First-principles data

When gaseous Zn(C7H9N)2(C2H3OS)2 (C7H9N has SMILES Cc1cncc(C)c1, C2H3OS has SMILES CC(=O)[S-]) (from the crystal with space group P-1, 2 formula units per primitive cell) is calculated with rev-vdW-DF2, the dipole moment is 6.72 D, the mean Zn-S bond length is 2.302 Å and the mean Zn-N bond length is 2.080 Å.
We ran scalar-relativistic r²SCAN on an isolated neutral C–Ir atom pair (lowest electronic state found, positive if the Ir end is positive) and found that its dipole moment at a separation of 0.2 Å is -1.28 D, its dipole moment at a separation of 0.25 Å is -1.76 D, its dipole moment at a separation of 0.3 Å is -2.30 D, its dipole moment at a separation of 0.35 Å is -2.17 D, its dipole moment at a separation of 0.4 Å is -1.74 D and its dipole moment at a separation of 0.45 Å is -1.51 D.
We ran scalar-relativistic r²SCAN on an isolated neutral Cl–W atom pair (lowest electronic state found, positive if the W end is positive) and found that its dipole moment at a separation of 0.3 Å is -2.75 D, its dipole moment at a separation of 0.35 Å is -3.67 D, its dipole moment at a separation of 0.4 Å is -3.69 D, its dipole moment at a separation of 0.45 Å is -3.24 D, its dipole moment at a separation of 0.5 Å is -3.09 D and its dipole moment at a separation of 0.6 Å is -0.94 D.
We ran rev-vdW-DF2 on gaseous Zr(C17H16)(Me)2 (C17H16 has SMILES CC(C)(c1ccc[cH-]1)c1cc[c-]2ccccc12) (from the crystal with space group P-1, 2 formula units per primitive cell) and found that its dipole moment is 1.69 D and its mean Zr-C bond length is 2.490 Å.